DFT results

1. M-phase (P21/c) ZrO2 (010) film with 6 layers of metal ions and vacuum on both sides, 1 O replaced by 2 F apiece on each surface per 27 Å² cell: r2SCAN on r2SCAN+rVV10 geometries (remark: not checked against measurements) surface formation energy (mean of both faces, relative to the crystal and free HF and H2O at 0 K) 0.1 J/m2, energy with respect to the bulk monoclinic (P21/c) phase and isolated HF and H2O molecules at 0 K 37.1 meV per cation, ΔE per O → 2 F exchange vs. the bare slab (HF in, H2O out, negative if favorable) -2.099 eV, magnitude of the vacuum-level offset between the two faces 0.00 eV